DFT results

compound; space group; system; method; specific surface energy [J/m^2]
RuNb8Mo3O32; P1; (001) surface; r2SCAN; 0.79
TiIrZn(11-22) slab; P63/mmc; -; r2SCAN; 1.67
ordered LiSn0.5Si0.5S2(100) slab; I-42m; -; r2SCAN; 0.42
Chevrel-type CdMo6Se8(10-11) slab; -; -; r2SCAN; 0.30
gamma''-NbNi3(110) slab; -; treated as non-magnetic; r2SCAN; 2.76
LiBiGe3Te5(0001) slab; R3m; -; r2SCAN+rVV10; 0.39
tetragonal triiron boride(001) slab; I-4; -; r2SCAN; 2.67
CsCl-type zirconium cobalt(110) slab; -; -; r2SCAN; 2.00
Ba2SnTe3; C2/c; (101) surface; r2SCAN+rVV10; 0.33
Na3Au2Sn(131) slab; Fmm2; -; r2SCAN; 0.37
B2 SmZn(210) slab; -; -; r2SCAN; 1.19
Mg2AgGa3(101) slab; Cmcm; -; r2SCAN; 0.57